First-principles data

## interstitial hydrogen in the subsurface region of stepped Rh(211), adsorbate density 9.9 H nm⁻² (7/cell), lowest-energy position of the weakest-bound atom for depths from 2.15 to 4.3 Å, remaining adsorbates on the surface
RPBE on rescaled rev-vdW-DF2 geometries results
remark: the same calculation in rev-vdW-DF2 missed its lab check on pure metals
relative energy (on-surface hydrogen taken as zero): 0.65 eV